| compound | space group | system | functional | volume [Å³ per atom] |
|---|---|---|---|---|
| Cs₂NaAsBr₂Cl₄ | I4/mmm, no. 139 | - | HSE | 31.7 |
| Al₅N₂P₂As | R3m, no. 160 | under uniaxial strain of -2% in the [11̄00] direction | GGA-PBEsol | 16.3 |
| ordered Ba₀.₅Sr₀.₅Te | P4/mmm, no. 123 | under uniaxial strain of +1% in the [001] direction | GGA-PBEsol | 39.5 |
| ordered Sr₀.₅Ca₀.₅Al | Amm2, no. 38 | - | DFT-LDA | 27.4 |
| BaZnBiF | P4/nmm | - | SCAN+rVV10 | 24.3 |
| Ca2HfZrSbP3 | Pm | - | HSE | 22.7 |
| Al5N4As | Imm2 | - | SG4 | 12.0 |
| BaRh₂Sn | R3̄m, no. 166 | under uniaxial strain of -1.5% in the [0001] direction | GGA-PBEsol | 24.3 |